Calculated properties

Within RPBE//rev-vdW-DF2, CCHCHCC(C)O adsorbed on the Ir(111) surface (remark: the same calculation in rev-vdW-DF2 missed its lab check) is found to have a formation energy (gas-phase references: CH4, H2O, H2) of 8.98 eV.

Mo(NH2)Cp adsorbed on Mo/N-terminated β-Mo2N(001) was studied in r²SCAN+rVV10//rev-vdW-DF2 (remark: the same calculation in rev-vdW-DF2 missed its lab check), where its ΔEf [Mo(s), CH4(g), NH3(g), H2(g) reference] equals 4.10 eV.

Within rev-vdW-DF2, H adatom on the Ru(0001) surface with an initial F areal density of 11.8 nm⁻² (A = 1.02 nm²) (remark: this method missed its lab check on clean surfaces) is found to have a reaction energy of formation from gaseous H2 of 0.18 eV and a weakening of adsorption relative to the clean surface (positive if weaker) of 0.79 eV.

Cl occupying the oxygen site in amorphous 2:2:1 In-Ga-Zn oxide (where the host O had bonds of 1.86 Å to Ga and 2.09 and 2.23 Å to In, Fermi level at the bottom of the conduction band, with respect to 1/2 Cl2 and 1/2 O2) was studied in DFT-HSE06 (remark: a learned potential made the glass; not checked against measurements; one site in one model), where its defect formation energy, q = +1 equals 1.07 eV.

Within HSE06 (relaxed in HSE06), fluorine substituting for oxygen in amorphous indium gallium oxide with In:Ga = 1:2 (mean across sites, EF at CBM, reservoirs ½F2 and ½O2) (remark: a learned potential made the glass; not checked against measurements; some sites trap no further electrons; some of its traps are shallow in r2SCAN, and may ionise in a larger cell) is found to have a defect formation energy, q = -1 of 0.51 eV.

Within RPBE//rev-vdW-DF2, CFO adsorbed on the Co(0001) surface (remark: the same calculation in rev-vdW-DF2 missed its lab check) is found to have an E_form using H2O, CH4, HF and H2 gases as references of 2.55 eV.

Within optB88-vdW//rev-vdW-DF2, adsorbed SiH on the Si-terminated (011) facet of PtSi (axes chosen so that b < a < c) (remark: the same calculation in rev-vdW-DF2 missed its lab check) is found to have an E_form using SiH4 gas and H2 gas as references of -0.19 eV.

Within RPBE//rev-vdW-DF2, Mo(CH2CCH2)Cp(CO)2 adsorbed on Mo(321) (remark: the same calculation in rev-vdW-DF2 missed its lab check) is found to have a ΔEf [Mo(s), CH4(g), H2O(g), H2(g) reference] of 11.43 eV.

Within HISS, F on O's site in amorphous InGaZnO4 of low density (5.53 g/cm³) (at an O site originally bonded to Ga at 1.83 Å, Zn at 1.98 Å, In at 2.16 Å, Zn at 2.49 Å, Fermi level at the conduction band minimum, against ½F2 and ½O2) (remark: a learned potential made the glass; not checked against measurements; one site in one model) is found to have a defect formation energy, q = +1 of -0.22 eV.

Within optB88-vdW//rev-vdW-DF2, the SiCl2I/TiSi2(021) adsorption system (C49 phase, Si outermost layer, axes ordered a < c < b) (remark: the same calculation in rev-vdW-DF2 missed its lab check; the surface itself rearranges; a bond is so stretched that an adsorbate may be little more than its pieces; some starts fell apart, so it may be short-lived) is found to have an E_form using HCl, SiH4, HI and H2 gases as references of -3.34 eV.

Within rev-vdW-DF2, AlClI adsorbed on Al-terminated γ-TiAl(110) (remark: this method missed its lab check) is found to have a ΔEf [Al(s), HCl(g), HI(g), H2(g) reference] of -3.56 eV.

Within DFT-HSE06, fluorine substituting for oxygen in amorphous indium zinc oxide with In:Zn = 1:1 (originally fourfold-coordinated O site, 1.95 Å to Zn, 2.07 Å to In, 2.08 Å to Zn, 2.14 Å to In, Fermi level at the bottom of the conduction band, ½F2 and ½O2 as references) (remark: a learned potential made the glass; not checked against measurements; one site in one model) is found to have a defect formation energy, q = +1 of -1.15 eV.